[HISS] Ti2Ir2In in P4/mbm, neutral In-on-Ir antisite, 40-atom cell: near-Fermi-level density of states (DOS, window half-width ≈ 0.4 eV) = 0.369 states/eV per atom
[HSE06] Sr-Ca-Ir compound Sr₂CaIr in Pnma, neutral vacancy on the Ir sublattice (V_Ir), 32-atom supercell, referenced to the pure elements (remark: doubtful: it includes the strain energy of another functional's geometry): formation enthalpy = 0.97 eV
[LDA] BiNiF6 in R-3, Cd substituting for Ni, 1 in 4 (remark: doubtful): spin polarization near the Fermi level = 33.54 %, total spin magnetic moment of the cell = 2.026 μ_B
[PBEsol] praseodymium manganese germanide PrMnGe in P4/nmm, (100) face, film 4.0 angstroms in thickness: vacuum work function = 3.04 eV